InGaN2 [Cm], -4.5% uniaxial strain along [001] by DFT-PBEsol → longest In bond length in the first coordination shell 2.152 Å, average transverse strain 1.360 %
monoclinic ordered Mg0.375Zn0.625O [Pm, #6] by DFT-PBE → relative energy E_rel (reference: C2 ordering) 1.205 meV per atom
monoclinic IrPtSi2 [P21/m, #11], (100) plane strained biaxially by -1.5% by PET-MAD-S 1.6 (machine-learned potential) → cell volume per atom 14.4 A^3/atom
trigonal Ge2Si5C5 [P3m1, #156] by rev-vdW-DF2 → formation energy from the elements 0.51 eV atom⁻¹